Computed values

Q: What does r2SCAN meta-GGA give for Ti4RuSi3 (I4/mcm)?
A: The shear modulus of elasticity is 129 GPa and the Young modulus is 312 GPa.

Q: What does r2SCAN+rVV10 give for FeSBr (Pmn2<sub>1</sub>, orthorhombic)?
A: The heat of formation is -0.5 eV/atom.

Q: What does r2SCAN meta-GGA give for SrLu<sub>2</sub>HfO<sub>6</sub> (P2<sub>1</sub>, monoclinic) (spin-paired calculation)?
A: The calculated E<sub>gap</sub> is 5.2 eV.

Task: estimate the DFT (PBE) result for RbGdO2 (Fd-3m).
Answer: net magnetization 0.0 μ_B/atom